Simulation summary

| crystal | space group | system | theory | result |
|---|---|---|---|---|
| Na2SrCdAs2 | Pmc21 | - | r²SCAN+rVV10 | n(Cd 4d) per atom summed over filled states 10; occupied Cd 4d band centre relative to the VBM -8.63 eV; n(As 4s) per atom summed over filled states 1.8; occupied As 4s band centre relative to the VBM -9.90 eV; n(As 4p) per atom summed over filled states 4.8; occupied As 4p band centre relative to the VBM -1.57 eV |
| Co2 In3 Y3 | C2/m | - | r²SCAN | Bader volume averaged over Y sites 17.8 Å3; Bader volume averaged over Co sites 18.9 Å3; Bader volume averaged over In sites 30.3 Å3 |
| Cl5 Na2 Pu1 | Cmcm | - | r²SCAN+U | formation energy -2.22 eV per atom |
| BaSrCrO4 | P21/m | - | r²SCAN+U | site-averaged Cr spin moment (incl. induced contributions) 2 μ_B |
| Br8 Cu1 Mn3 | C2/m | - | r²SCAN+U+rVV10 | Bader volume averaged over Cu sites 11.8 Å3; Bader volume averaged over Mn sites 12.0 Å3; Bader volume averaged over Br sites 33.2 Å3 |
| La1 Pt2 Zn1 | Pmmn | - | r²SCAN | formation energy -0.97 eV per atom |
| Ga2 Ni1 Pt1 Ti2 | P-6m2 | - | r²SCAN | elastic constant C11 308 GPa; elastic constant C12 148 GPa; elastic constant C13 99.3 GPa; elastic constant C33 203 GPa; elastic constant C44 48.4 GPa |
| Hf2 Na2 S6 Zr1 | C2/m | - | r²SCAN | Hf-5d N(EF) per eV per Hf atom 0.79; Zr-4d N(EF) per eV per Zr atom 1.22; S-3p N(EF) per eV per S atom 0.10 |
| Ir1 K2 O6 Rb3 | C2/m | - | r²SCAN | Ir-5d N(EF) per eV per Ir atom 2.37; O-2p N(EF) per eV per O atom 0.73 |
| Ac1 Cs1 F4 | P4/mmm | - | r²SCAN shifted to the HSE06 gap | photon energy hν at the 1 per micron onset of direct absorption 8.26 eV; calculated absorption onset energy minus bandgap 0.21 eV; photon energy hν at the 10 per micron onset of direct absorption 9.63 eV; α_dir(589 nm) 0.00 per μm; ideal solar conversion efficiency of a 0.5 micron thick PV cell without phonon-assisted absorption 0.0 % |
| Bi1 In4 Li1 S8 | R3m | - | r²SCAN shifted to the HSE06 gap | static refractive index n(0) 2.61; clamped-ion dielectric permittivity ε(∞) 6.82; refractive index n (λ = 589 nm) 2.89; Δn (long-wavelength limit) 0.046; Δn(589 nm) 0.106; photon energy hν at the 1 per micron onset of direct absorption 2.00 eV |
| Cl6 In1 Mg1 Tl1 | P-31c | - | r²SCAN+rVV10 | elastic constant C11 48.0 GPa; elastic constant C12 23.6 GPa; elastic constant C13 17.7 GPa; elastic constant C33 20.3 GPa; elastic constant C44 10.3 GPa; elastic constant C15 5.8 GPa |
| Ho5 O12 Tc2 | C2/m | - | r²SCAN | shortest Tc–O bond length 1.94 Å; shortest Ho–O bond length 2.19 Å |
| Cr1 Fe5 Mn2 | I4/mmm | - | r²SCAN | average interband ε₂ between 800 and 2500 nm 44 |
| Al4 Co1 Ru3 | I4/mmm | Ru-99 Mossbauer data | r²SCAN | average isomer shift relative to Ru metal -0.36 mm/s |
| Ba2 In1 O6 Te1 | Fm-3m | - | r²SCAN | bare plasma frequency ωpl 3.18 eV; rms electron group velocity at EF 7.51 ×10⁵ m/s; ρ0λ product 37.7 ×10⁻¹⁶ Ω m² |